We ran r2SCAN+rVV10 on the In_5 cluster supported on bare rutile TiO2(110) (energetically preferred 3D or upright adsorption geometry) (remark: depends on the slab's thickness) and found that its r_min(In-In) within the cluster is 3.04 Å, its shortest distance to a surface O atom is 2.13 Å, its cluster net charge from Bader analysis is 3.50 e, its cluster net spin magnetic moment from Hirshfeld analysis is 0.0 μ_B and its E_adh (vs. isolated cluster at its as-adsorbed geometry, positive if bound) is 5.97 eV.
When an O atom (bonded to 1 In and 2 Ga; 3.63 Å from the defect) at an O vacancy holding two H (charge +2; as one H on metal and a hydroxyl; the missing O was bonded to 1 In and 2 Ga; nearest metals Ga at 1.8 Å, In at 2.2 Å, Ga at 2.5 Å, Ga at 3.4 Å and Ga at 3.8 Å) in amorphous 2:3:1 indium-gallium-zinc oxide is calculated with LAK on r2SCAN geometries (remark: such values missed their lab check; a learned potential made the glass), the C_Q (e²qQ/h) of ¹⁷O is 4.10 MHz.
When a C atom (in C2H5; bonded to 2 H and C, and to Si of the surface; one of 3 alike) of reacted AlEt3 (split into Al (on N) and 3 × C2H5 (on Si)) on bare (0001)-oriented β-Si3N4 surface (adsorbed at an areal density of 0.67/nm²) is calculated with r2SCAN on r2SCAN+rVV10 geometries (remark: the surface is metastable, as it has a lower form; other products may be lower), the ground-state Bader charge of C is -0.66 e, the QTAIM charge of C in the presence of the core hole, including the hole's charge is -1.36 e, the adsorbate's uptake of Bader electrons in response to core ionisation (overstates the charge transfer) is 0.26 and the difference between the highest and lowest initial-state C 1s shifts of like atoms is 0.26 eV.
We ran TASK on r2SCAN geometries on ZnO (P63mc) with Ti on 1.39% of the Zn sites (5.9×10²⁰ cm⁻³) (periodic array of neutral dopants, at the undoped r2SCAN lattice, no spin-orbit coupling) (remark: the same calculation in HSE06 missed its lab check) and found that its optical (conductivity) effective mass of electrons is 0.474 m₀ and its unscreened plasma frequency is 1.85 eV.
When Sn at the Σ3 (112)[1-10] symmetric tilt grain boundary of bcc W (one solute per 0.74 nm² of boundary area) is calculated with DFT-PBEsol (remark: only its sign in r2SCAN was checked against measurements), the effect of solute on work of separation, per solute atom, Rice-Wang (positive = cohesion-enhancing, negative = embrittling), ground-state solute site on either fracture surface is -3.01 eV.
When Ta at the Σ9 (111)/(-1-15)[1-10] asymmetric tilt grain boundary in fcc Cu (substituting on the most compressed Cu site, one solute atom per 1.00 nm²) is calculated with DFT-r2SCAN (remark: this method missed its lab check), the ΔE_seg (bulk Cu substitutional reference, negative = exothermic segregation) is 0.39 eV.
When a surface Ti atom (bonded to 5 N, and to Br of the adsorbate; level with the adsorbate-free surface's top heavy atom; one of 4 alike) beside intact adsorbed TiBr4 on bare (100) face of TiN (adsorbed at an areal density of 0.86/nm²) is calculated with r2SCAN ΔSCF on r2SCAN+rVV10 geometries (remark: its lab check passed, but had no case like this), the XPS chemical shift of Ti 2p3/2 from the substrate component is 0.13 eV, the initial-state contribution to the Ti 2p3/2 core-level shift relative to the substrate peak is 0.18 eV and the screening component of the substrate-referenced titanium 2p3/2 binding-energy shift is -0.05 eV.
When an N vacancy near the interface of SiO2 on the polar faces of GaN (0.7 Å into the GaN from interface 2, the N face, (000-1), of GaN against SiO2, at a site bonded to 3 Ga + 1 Si) is calculated with DFT-HSE06 (remark: one site in one model; a metastable level; this method missed its lab check; includes rebonding), the defect transition level above the valence band of GaN for charge 0 → -1, without lattice relaxation after the transition is 3.75 eV, the relaxation energy after the vertical transition from charge 0 to -1 is 0.90 eV, the defect transition level above the valence band of GaN for charge -1 → 0, without lattice relaxation after the transition is 1.86 eV, the relaxation energy after the vertical transition from charge -1 to 0 is 0.99 eV and the ΔQ = (Σ m_i ΔR_i²)^½ between charge states 0 and -1 is 5.1 amu^½ Å.
When the point defect Al_i in corundum-type gallia (defect charge of +3) is calculated with r2SCAN + T-matrix (remark: not checked against measurements; the defect's scattering is probably a little low; a charged defect's resonance can depend on the cell's size), the f_res,min from the phonon scattering phase shifts, sharp or broad resonance is 3.2 THz.
When Sc/P co-doped tetragonal HfO2 (P42/nmc) with 6.25% Sc and 6.25% P on the cation sites (zero stress, one Hf28Sc2P2O64 special quasirandom structure (SQS)) is calculated with DFT-PBEsol (remark: the same calculation in r2SCAN+rVV10 missed its lab check; the tetragonal cell is distorted, and is tetragonal only on average; the cell is held, and may deform if free; linear only in small fields), the mean static k value at fixed strain is 39.1, the ε_min^S (static, smallest principal value) is 26.9, the intermediate principal low-frequency dielectric constant at constant strain, ionic plus electronic is 33.6 and the largest principal static ε_r at constant strain is 57.0.
When the Zr_Si–Li_i complex in low quartz (silicon(IV) oxide) (charge 0, spin 1/2, about C2 symmetry, nucleus: Zr with 4 O at 1.95 to 2.08 Å, part of the defect and with the most spin) is calculated with r2SCAN on HSE06 geometries, the Voronoi spin population of the atom is 0.661 electrons.
We ran PBEsol ΔSCF on r2SCAN geometries on Hf on Zr's site next to interstitial F in monoclinic ZrO2 (P21/c) (charge -1, atom: Hf with 7 O at 2.05 to 2.26 Å, part of the defect) (remark: such values missed their lab check, which had only other elements; the frozen core may make Hf's shifts 10 to 20% too large) and found that its ΔE_B(Hf 4f) relative to Hf_Zr (q = 0) is -0.18 eV.
We ran PBEsol ΔSCF on r2SCAN+rVV10 geometries on a Co atom (in C11H10Co2O5; bonded to 5 C, and to Al of the surface) of the adsorbed product of the step CCTBA → CO* + C11H10Co2O5* (CCTBA dissociates at its Co-C bond) on bare Al(111) (coverage 0.91 per nm²) (remark: its lab check passed, but had no case like this; its calibration, in a metal, may not carry over; the product may have lower forms; less sure for a transition metal in a compound) and found that its Co 2p3/2 core-level binding energy (CLBE, Fermi-level reference, aligned to one measured peak) is 780.42 eV.
When an O vacancy with added N near the interface of amorphous HfO2 on amorphous SiO2 (1.5 Å into the amorphous SiO2 from interface 1) is calculated with DFT-r2SCAN (remark: one site in one model; shallow levels aren't counted), the stable charge state at the a-HfO2 VBM is 1 e and the thermodynamically stable charge state for E_F at the a-HfO2 CBM is -1 e.
We ran DFT-HSE06 on the C_O–Y_Hf complex in monoclinic hafnium dioxide (P21/c) (charge +2, spin 1/2, on the O site with 3 Hf at a mean 2.08 Å, about C1 symmetry, nucleus: O with 4 Hf at 2.12 to 2.28 Å, 2.56 Å from the atom with the most spin) and found that its p-orbital spin population in the atom's PAW sphere is 0.010 electrons.
When the reaction Al(acac)Cl* → AlCl* + acac* on Al-terminated Ni2Al3(10-11) (acac: acetylacetonate) is calculated with harmonic transition-state theory on r2SCAN+rVV10//rev-vdW-DF2 (remark: the same calculation in rev-vdW-DF2 missed its lab check on barriers; no saddle was found on the path), the log10(k_1/s⁻¹), forward step, T = 200 °C is 1.2, the log10(k_1/s⁻¹), forward step, T = 300 °C is 3.6, the log10(k_1/s⁻¹), forward step, T = 400 °C is 5.3 and the log10 of the site-normalized backward rate constant in s⁻¹ at unit coverages, 300 °C is 4.8.
When the reaction Zn(C2H5)2* → Zn(C2H5)* + C2H5* on Ru(0001) precovered with 9.8 O per nm² (1.02 nm² cell) is calculated with rev-vdW-DF2 (remark: this method missed its lab check on clean surfaces' barriers; the clean surface's value is doubtful; it binds differently on the clean surface), the TS energy shift, covered minus clean surface, gas-referenced is 0.05 eV.
When the reaction Al(N(CH3)2)3* → Al(N(CH3)2)2* + N(CH3)2* on Al-terminated θ-CuAl2(001) precovered with 2.2 Me-amd per nm² (1.83 nm² cell, Me-amd: N,N'-dimethylacetamidinate) is calculated with RPBE//rev-vdW-DF2 (remark: the layer has a lower arrangement that the search missed; the layer rearranges into a higher form than its reference, and a lower one may exist; any barrier to entering the layer is left out), the E_TS relative to the gas-phase reactant is 2.41 eV.
When the reaction Si-Si + H2 → Si-H + H-Si of one molecule with one Si-Si bond in Si40O70 model of amorphous SiOₓ with x = 1.75 (at one 2.37 Å Si–Si bond chosen for both a low-energy transition state and a low-energy product, with the attacked Si bonded to 3 O and 1 Si and the leaving Si bonded to 3 O and 1 Si at 107°, 110° and 112° to the bond) is calculated with PBE0-D3(BJ) on r2SCAN+rVV10 geometries (remark: barely checked against measurements; the glass is a bond-switching model; other bonds change too; probably about 0.2 eV too low, to judge by coupled cluster on molecules), the energy of the transition state with respect to the separated reactants (free molecule and glass) is 2.38 eV and the reaction barrier measured from the molecule's most stable state beside the bond is 2.51 eV.
We ran DFT-r2SCAN on a Ga atom (bonded to 4 O; 3.49 Å from the defect) at an O vacancy (charge 0; the missing O was bonded to 2 Ga and 2 Zn; nearest metals Zn at 1.5 Å, Ga at 1.5 Å, Zn at 2.3 Å, Ga at 2.3 Å and Ga at 3.5 Å) in amorphous 1:3:2 indium-gallium-zinc oxide (remark: such values missed their lab check; a learned potential made the glass) and found that its ⁷¹Ga quadrupole coupling constant (C_Q) is -20.2 MHz and its electric field gradient asymmetry parameter is 0.35.
We ran ωB97M-V/SMD//B3LYP-D4 on aqueous-phase Si-N cleavage by HF + AcOH in Si(NH2)2(OH)-NHSiH3 (SiN cluster model) (3 more waters included explicitly, 1 mol dm⁻³ etchant with its components already associated, proceeds associatively) (remark: this method missed its lab check; in ωB97M-V/SMD it lies below a neighboring minimum, so is no barrier from that side) and found that its G(TS2) − G(separated reactants) for H transfer at 25 °C is -56.8 kJ mol⁻¹ and its TS4 Gibbs energy ΔG referenced to the separate reactants at 25 °C (transfer of hydrogen) is -67.5 kJ mol⁻¹.
When the protolytic ligand substitution of WCl6(g) with (CH3)3CNH2(g) that produces W((CH3)3CNH)Cl5(g) and releases HCl(g) is calculated with transition-state theory with Eckart tunneling on ωB97M-V//ωB97X-D3(BJ) (remark: this method missed its lab check on rates), the common logarithm of the limiting high-pressure reaction probability per collision at 100 °C is -17.5, the common logarithm of the limiting high-pressure reaction probability per collision at 200 °C is -15.0, the common logarithm of the limiting high-pressure reaction probability per collision at 300 °C is -13.4 and the common logarithm of the limiting high-pressure reaction probability per collision at 400 °C is -12.3.
We ran HSE06 on r2SCAN geometries on a Ga atom (bonded to 4 O; 2.40 Å from the defect) at an O vacancy holding two H (charge +2; as one H on metal and a hydroxyl; the missing O was bonded to 1 In, 1 Ga and 1 Zn; nearest metals Zn at 1.9 Å, Ga at 2.1 Å, In at 2.9 Å, Ga at 3.3 Å and Ga at 3.3 Å) in amorphous 1:2:1 indium-gallium-zinc oxide (remark: such values missed their lab check; a learned potential made the glass) and found that its ⁷¹Ga quadrupole coupling constant (C_Q) is 29.9 MHz.
When gaseous c-C4H2F4 (name: 3,3,4,4-tetrafluorocyclobutene) is calculated with G0W0@ωB97X-D3(BJ)//ωB97X-D3(BJ), the E_B of occupied level 7 (numbered from the HOMO, degenerate levels grouped) is 16.3 eV, the E_B of occupied level 8 (numbered from the HOMO, degenerate levels grouped) is 16.7 eV, the E_B of occupied level 9 (numbered from the HOMO, degenerate levels grouped) is 17.3 eV, the E_B of occupied level 10 (numbered from the HOMO, degenerate levels grouped) is 18.8 eV, the E_B of occupied level 11 (numbered from the HOMO, degenerate levels grouped) is 19.0 eV and the E_B of occupied level 12 (numbered from the HOMO, degenerate levels grouped) is 19.8 eV.
We ran DFT-r2SCAN on the Hf_Al–V_Al complex in wurtzite aluminium nitride (defect charge of -2) (remark: such values missed their lab check, which had only other elements) and found that its initial-state Al 2p core-level binding-energy shift relative to the perfect crystal, averaged over 2 atoms 2.7 Å from the defect center is -1.03 eV, its mean Al 2p BE shift vs. defect-free bulk in the initial-state approximation (2 atoms 3.4 Å from the defect centre, lower-valued of 2 groups at this distance) is -1.35 eV, its initial-state Al 2p core-level shift (CLS, binding-energy scale) from pristine bulk for one atom in the shell 3.4 Å from the defect center, higher in value of the shell's 2 site classes is -0.59 eV, its initial-state Al 2p core-level binding-energy shift relative to the perfect crystal, averaged over 2 atoms 4.0 Å from the defect center is -1.38 eV and its initial-state Al 2p core-level binding-energy shift relative to the perfect crystal, averaged over 2 atoms 4.2 Å from the defect center is -1.33 eV.
We ran DFT-PBEsol on diffusion of the pair of substitutional Ge and a vacancy on Si sites along the (114)[1-10] symmetric tilt grain boundary in C11b WSi2 (remark: not checked against measurements; may be too low, as the bulk's cell is small) and found that its migration barrier in the easiest direction minus the bulk's, plus the segregation energy is -1.40 eV.
When a Ge dangling bond (backed by two Ge and one Si) near the interface of SiO2 on relaxed Si0.25Ge0.75(001) (0.5 Å into the Si0.25Ge0.75 from interface 2, total charge 0, reaction: Ge-H + H′2 → Ge-H′ + HH′) is calculated with r2SCAN + transition-state theory with a kT/h prefactor (remark: one path at one site in one model; the same calculation in HSE06 missed its lab check), the log₁₀ of the forward reaction rate (s⁻¹) including zero-point energy at 125 °C is -23.6, the log₁₀ of the forward reaction rate (s⁻¹) including zero-point energy at 400 °C is -8.4, the log10 k_r (s⁻¹, ZPE-corrected, T = 125 °C) is -14.2 and the log10 k_r (s⁻¹, ZPE-corrected, T = 400 °C) is -2.9.
When Si on Ga's site with added H near the interface of Al2O3 on GaN(0001) (depth 0.9 Å in the GaN, Ga-polar (0001) face against Al2O3, interface 1) is calculated with HISS (remark: one site in one model; not checked against measurements), the energy gain on capture of a neutral H atom from vacuum (Fermi level at the GaN conduction-band minimum, positive if exothermic) is 2.36 eV.
We ran DFT-HSE06 on interstitial O near SiO2 on the (0001) and (000-1) faces of 4H-SiC (2.0 Å into the amorphous SiO2 from interface 2, the C face, (000-1), of 4H-SiC against SiO2, bonded to 1 O + 1 Si at charge 0, bonded to 2 Si at charge -2) (remark: one site in one model; its rebonding leaves an atom further out short of a bond; not converged with the cell's size; its depth differs with its charge; this method missed its lab check) and found that its effective correlation energy U_eff at charge state -1 is 1.02 eV.
When Zn2SnO4 (P4122) doped with 3.1×10^21 cm^-3 Hf on Sn sites (25% substitution) (neutral dopants in a periodic supercell, undoped r2SCAN lattice parameters, without SOC) is calculated with DFT-r2SCAN (remark: not checked against measurements), the CB group velocity divided by that of the pristine host, corrected for supercell folding and taken at the level one electron per impurity atom would reach is 1.02, the spectral weight retained by the unfolded CB at the energy that one electron per dopant would fill it to is 90 %, the hafnium admixture in the conduction band at the level reached if each dopant gave one electron is 1.7 % and the percentage contribution of the replaced atom to the undoped conduction band, at the level it would fill to if each dopant gave one electron is 5.5 %.
We ran DFT-r2SCAN on an O atom (bonded to 3 Ga; 2.81 Å from the defect) at an O vacancy (charge +2; the missing O was bonded to 2 Ga and 1 Zn; nearest metals Ga at 1.9 Å, Zn at 2.1 Å, Ga at 2.6 Å, Ga at 3.4 Å and Ga at 3.4 Å) in amorphous 1:4:1 indium-gallium-zinc oxide (remark: such values missed their lab check; a learned potential made the glass; includes a lasting rearrangement of the glass) and found that its C_Q (e²qQ/h) of ¹⁷O is 5.89 MHz and its electric field gradient asymmetry parameter is 0.66.
When a Zn atom (bonded to 4 O; 2.83 Å from the defect) at an O vacancy holding two H (charge 0; as one H on metal and a hydroxyl; the missing O was bonded to 2 In and 1 Ga; nearest metals Ga at 1.9 Å, In at 2.3 Å, In at 2.5 Å, Zn at 3.2 Å and Zn at 3.8 Å) in amorphous 5:1:6 indium-gallium-zinc oxide is calculated with HSE06 on r2SCAN geometries (remark: such values missed their lab check; a learned potential made the glass; it may ionize in a larger cell), the nuclear quadrupole coupling constant C_Q of ⁶⁷Zn is 27.4 MHz.